First-principles data

Task: estimate the TASK result for interstitial O near the interface of SiO2 with the ±c faces of 4H-SiC (0.4 Å into the amorphous SiO2 from interface 2, the C face, (000-1), of 4H-SiC against SiO2, bonded to 1 C + 1 Si at charge +1, bonded to 3 Si at charge -2) (remark: one site in one model; the same calculation in HSE06 missed its lab check).
Answer: 0/-2 CTL referenced to the 4H-SiC VBM 2.89 eV

Task: estimate the HSE result for interstitial H near the interface of Al2O3 on 4H-SiC(0001) (5.1 Å into the 4H-SiC from interface 2, the C face, (000-1), of 4H-SiC against Al2O3, bonded to 1 C + 1 Si at charge +1, bonded to 3 Si at charge -1) (remark: one site in one model; this method missed its lab check).
Answer: +1/-1 CTL referenced to the 4H-SiC VBM 1.77 eV, EC − ε(+1/-1) of 4H-SiC 1.36 eV, trap energy ET − EV for the +1/-1 transition, with respect to the a-Al2O3 valence band 4.33 eV and (+1/-1) charge transition level below the CBM of amorphous Al2O3 1.11 eV